formula & system & method & remark & result \\
\hline
otherwise H-covered Si(001)-2×1, with one Ga atom as the first atom's partner in its dimer & reaction Cl* + H* → HCl(g) (recombinative desorption) at neighbouring atoms of two dimers in one row (Si-Cl and Si-H), no H on Ga, 2.36 nm² cell & r2SCAN+rVV10 & not checked against measurements & ΔE$_{rxn}$ (separated products) 3.09 eV; reaction energy to the adsorbed products, before desorption 2.84 eV; energy of desorption of the gaseous product 0.25 eV \\
amorphous WO$_{3}$ with 4.1 × 10¹⁴ OH/cm² (model of W native oxide) & reaction RuCp2 → C10H9Ru* + H* (by C-H scission; RuCp2 = bis(cyclopentadienyl)ruthenium), lateral cell area: 1.46 nm² & r2SCAN+rVV10 & one patch of a glass that a learned potential made & Bader charge on the reacting W atom in the transition state 2.97 e; Bader charge on the reacting O atom in the transition state -0.95 e; Bader charge on the reacting C atom in the transition state -0.38 e; Bader charge on the reacting H atom in the transition state 0.30 e \\
A-type lanthanum(III) oxide & V$_{\mathrm{O}}$-V$_{\mathrm{O}}$ associate, charge +1, spin 1/2, on the O site with 6 La at a mean 2.73 Å and the O site with 4 La at a mean 2.39 Å, about Cs symmetry, nucleus: O with 6 La at 2.55 to 2.80 Å, 6.18 Å from the atom with the most spin, mean of 2 alike & DD-PBE0 on HSE06 geometries & - & isotropic hyperfine parameter a for ¹⁷O -4.76 MHz; ¹⁷O axial hyperfine parameter b with A∥ = a + 2b -0.71 MHz; ¹⁷O quadrupolar coupling constant C$_{Q}$ 0.43 MHz; site spin magnetisation (Voronoi-cell integration) 0.006 electrons \\
conversion of adsorbed NH$_{3}$ and adsorbed oxygen into adsorbed NH$_{2}$ and adsorbed OH on Al/Sc-terminated Al$_{3}$Sc(111) & - & rev-vdW-DF2 & this method missed its lab check & reaction barrier referenced to the separately adsorbed reactants 1.21 eV \\
gaseous InMe(OH2) & name: aqua(methyl)indium & B2GP-PLYP-D3(BJ)//ωB97X-D3(BJ) & not checked against measurements & vertical IP 7.07 eV; adiabatic ionization energy 6.75 eV; adiabatic electron affinity for forming the anion as weakly bound fragments 0.19 eV; vertical detachment energy (VDE) of the anion as a loosely bound fragment complex 0.41 eV \\
Pca21-phase ZrO$_{2}$ in which Ce fills adjacent cation planes normal to b in turn, on 12.5% of the cation sites & crossing pathway (O through the cation planes, via Pbcm), uniform ferroelectric switching in a Zr$_{28}$Ce$_{4}$O$_{64}$ supercell at zero stress & r2SCAN+rVV10 & - & mean distance moved by the anions relative to the cations 0.773 angstrom; effective charge of an anion over its travel -2.03 e \\
Bi adatom on a free-standing 1H-MoSe$_{2}$ monolayer containing a single top-layer Se vacancy & - & rev-vdW-DF2 on r2SCAN+rVV10 geometries & not checked against measurements; the saddle is unconfirmed & energy barrier for penetration through the sheet from above, measured from the landing site 6.75 eV; ΔE‡ for upward passage through the sheet, relative to the landing site on the lower face 3.84 eV \\
otherwise H-covered Si(001)-2×1 with unrebonded SB steps & reaction Si2H5* + H* → SiH2* + SiH4(g) (elimination from an adsorbed fragment; the group's SiH3 leaves with the other site's H) at two neighbouring atoms of a step's edge (Si-Si2H5 and Si-H), 4.73 nm² cell & r2SCAN+rVV10 & - & R(Si-H) in the transition-state geometry, new bond 1.65 angstrom; transition-state interatomic distance of the Si–Si bond broken in the reaction 2.67 angstrom; d(Si–H) at the TS (bond cleaved) 2.32 angstrom; lower limit of the transition-state imaginary frequency 652 cm^-1 \\